Simulation summary

Formula & Space group & Theory & E_form [eV/atom] \\
\hline
monoclinic MgRu3Sb3 (magnesium ruthenium antimonide) & P2/m & r2SCAN+rVV10 & -0.2 \\